Calculated properties

When LaZr3Si4 (space group Pm) ((001) in-plane biaxial strain of -0.75%) is calculated with r²SCAN, the density of states within about 0.2 eV of the Fermi energy is 0.422 states/eV per atom, the strain energy is 1.356 meV atom⁻¹ and the mean in-plane stress (negative in compression) is -1.492 GPa.
When SnPt2Se6 (space group P-3m1) (uniaxially strained by +3% along [0001], zero transverse strain) is calculated with r²SCAN, the density of states within about 0.2 eV of the Fermi energy is 0.119 states/eV per atom.
When In2B3N3As2 (space group R3m) is calculated with r²SCAN (remark: doubtful), the density of states within about 0.2 eV of the Fermi energy is 0.137 states/eV per atom.
When BaAs2 (space group P6/mmm) (on the lattice of BaSi2) is calculated with r²SCAN, the density of states within about 0.2 eV of the Fermi energy is 0.320 states/eV per atom.